First-principles data

1. Mn₂F₅ (space group P2₁, No. 4): r2SCAN+U calculated band gap 1.09 eV
2. Th₄Mn₂P₃N₄ (space group I4/mmm, No. 139): r2SCAN formation energy -1.53 eV/atom
3. IrAg₂Cl₆ (space group R3̄, No. 148): r2SCAN+rVV10 formation energy -0.70 eV/atom
4. InOCl (indium oxychloride) (space group Pmmn, No. 59): r2SCAN+rVV10 density 4.75 g/cm³, energy above competing phases -5 meV/atom, cohesive energy 3.98 eV/atom; vs lab value: density = 4.64 g/cm³